Simulation summary

ReHfS2Te2 (space group Imm2, #44) was studied in PET-MAD-S 1.6 (machine-learned potential), where its G_VRH equals 15.85 GPa and its VRH-averaged elastic modulus E equals 42.60 GPa.